First-principles data

formula, system, functional, remark, result
"Si0.5Ge0.5(100)-(2×1), with one H on each dimer atom", "etch step Cl2(g) → Cl (on a further Ge) + Cl (on a further Si), with the surface's Si-Ge parted (the first reaction of Cl2 near the Si-Ge dimer bond of (*Ge)2(*GeH)SiH), near the site: one Ge atom starts bonded to H at 1.54, Si at 2.40, Si at 2.41, Si at 2.44 Å, 1.22 nm² cell", RPBE//r2SCAN+rVV10, not checked against measurements; one random arrangement of the alloy, "reactant adsorption energy before reaction (negative means binding) 0.10 eV; energy of reaction, separated reactants to product -2.41 eV"
α-cristobalite SiO2(101) with 4.9 single silanols per nm², "reaction O-Mg(C5H5)* + H2 → O-MgH* + CpH (co-reactant's ligand exchange; following O-H* + MgCp2 → O-Mg(C5H5)* + CpH; the grafted Mg is bonded to one O and one OH of the surface), 1.63 nm² cell", HSE06-D3(BJ)//r2SCAN+rVV10, not checked against measurements, "E_ads before reaction (negative = bound) -0.07 eV; ΔE_rxn (separated reactants → separated products) 1.27 eV; reaction energy ΔE from non-interacting reactants to adsorbed products, desorption not included 0.60 eV; desorption energy of the gaseous byproduct 0.67 eV"
amorphous Si3N4 slab bearing 4.3 NH2 and 4.3 NH per square nanometer of surface, "etch step (*N)2(*NH)Si(OH) + H2O(g) → (*N)2Si(OH)2···*NH2 (H2O adding across the Si-N back bond (to *NH)), Si site, starting neighbours O 1.64 Å, N 1.71 Å, N 1.79 Å, N 1.86 Å, 1.16 nm² surface cell", rev-vdW-DF2//r2SCAN+rVV10, "not checked against measurements; one patch of a glass that a learned potential made; one site of one small amorphous model; the surface is metastable, as it has a lower form", E_ads of the reactant (negative if bound) -0.68 eV
hydrogen-terminated Ge(110) surface, "reaction Si2Cl6(g) + H* → SiCl3* + SiHCl3(g) (exchange with a surface group; the two bonds swap partners) at a surface Ge atom, in-plane supercell area 1.36 nm²", r2SCAN+rVV10, not checked against measurements, "reactant adsorption energy (negative if bound) -0.36 eV; ΔE_rxn from the separated reactants to the separated products -0.37 eV; product-complex energy relative to the separated reactants (products adsorbed, not yet desorbed) -0.71 eV; desorption energy E_des (gaseous product) 0.34 eV"
"Si(100)-(2×1), with one H on each dimer atom", "reaction Si-H* + ZrI4 → Si-ZrI3* + HI (ligand exchange on a hydrogen-ended surface), 1.18 nm² cell", HSE06-D3(BJ)//r2SCAN+rVV10 with a ωB97M-V cluster correction, not checked against measurements, "E_ads before reaction (negative = bound) -0.72 eV; ΔE_rxn (separated reactants → separated products) 1.01 eV; reaction energy ΔE from non-interacting reactants to adsorbed products, desorption not included 0.89 eV; desorption energy of the gaseous byproduct 0.12 eV"